Calculated properties

Mg₃Cu₂Zn (space group No. 65) / HSE06 hybrid DFT / DOS within ~0.2 eV of E_F: 0.243 states/eV per atom